Computed values

When rock-salt VN [Fm-3m] (on the lattice of VO) is calculated with PBEsol, the density of states within about 0.2 eV of the Fermi level is 0.862 states/eV per atom, the mean Fermi velocity is 4.359 10⁵ m/s and the largest spin moment on one atom is 0.000 μB.
We ran PBE+D3 on CsCl-type LaZn and found that its density of states within about 0.2 eV of the Fermi level is 1.019 states/eV per atom and its mean Fermi velocity is 4.292 10⁵ m/s.
We ran PBEsol on tetragonal La2PtVO6 [P4/mmm] and found that its density of states within about 0.2 eV of the Fermi level is 0.473 states/eV per atom and its spin polarisation near the Fermi level is 72.12 %.
When TaW4Nb3 [Cmmm] (+2.25% shear strain between [001] and [010]) is calculated with AM05, the density of states within about 0.2 eV of the Fermi level is 0.662 states/eV per atom, the energy relative to the unstrained cell is 2.902 meV/atom and the shear stress is 2.572 GPa.
When orthorhombic TiSi [Cmmm] (-2.4% axial strain along [001] at fixed cross-section) is calculated with LDA (VWN), the density of states within about 0.2 eV of the Fermi level is 0.603 states/eV per atom.
When a sheet of Pd5AlI2 (-0.75% uniaxial strain in its plane, at right angles to a shortest lattice vector) is calculated with PBE, the density of states within about 0.2 eV of the Fermi level is 0.382 states/eV per atom.
When monoclinic TiPt2PdSi4 [Pm] is calculated with TPSS, the density of states within about 0.2 eV of the Fermi level is 0.563 states/eV per atom.
We ran PBEsol on monoclinic TiIrNi2Si4 [Pm] (keeping the TiIrPd2Si4 lattice) and found that its density of states within about 0.2 eV of the Fermi level is 0.349 states/eV per atom.
When cubic PdCo3 [Fm-3m] is calculated with PBEsol, the density of states within about 0.2 eV of the Fermi level is 1.099 states/eV per atom, the mean Fermi velocity is 2.684 10⁵ m/s and the largest spin moment on one atom is 1.948 μB.
When hexagonal Ni6GaSi2 [P-62m] is calculated with PW91, the density of states within about 0.2 eV of the Fermi level is 0.604 states/eV per atom.
When tetragonal Sr2FeNbO6 [P4/mmm] is calculated with PBEsol, the density of states within about 0.2 eV of the Fermi level is 0.275 states/eV per atom, the spin polarisation near the Fermi level is -40.62 % and the largest spin moment on one atom is 2.849 μB.
We ran PBE on Ba2PTaO6 [P4/mmm] and found that its density of states within about 0.2 eV of the Fermi level is 0.046 states/eV per atom.